Simulation summary

Ta4AlS8 (No. 160)
functional: r²SCAN
remark: the magnetic order is undecided
net magnetic moment: 0.08 μB/atom

Mo3RbO9 (No. 5)
functional: HSE06
net magnetic moment: 0.00 μB/atom

TiSrBaGeO6 (No. 216)
functional: r²SCAN
net magnetic moment: 0.00 μB/atom

Mo7Sb8S14 (No. 143)
functional: r2SCAN+rVV10
net magnetic moment: 0.00 μB/atom